Computed values

Task: estimate the r²SCAN result for Ta on Cd2SeTe(110).
Answer: energy per unit interface area 0.674 J m-2

Task: estimate the r²SCAN+rVV10 result for P4/nmm LaOBr(001) on P4/nmm PbBrF(001).
Answer: work per unit area to separate the interface into two free surfaces 0.466 J m-2, minimum atom–atom distance between film and substrate 3.37 Å and interface dipole potential step ΔV 0.0305 eV

Task: estimate the r²SCAN+rVV10 with HSE06 band edges result for fcc Au(110) on top of cubic Cs2PtCl6(110) (remark: this method failed a lab check: a barrier's change between two metals on one substrate).
Answer: ΦBn 0.552 eV and ΦBp 2.60 eV

Q: What does r²SCAN+rVV10 give for the interface between Ir(001) and BeO(11−20) (remark: this method failed a lab check: a work of adhesion's change between two substrates)?
A: The reversible work per unit area to separate the interface into two free surfaces is 1.09 J m-2, the adhesion work (no more than twice the surface energy of the metal) is 1.09 J m-2 and the Young–Dupré contact angle is 134 °.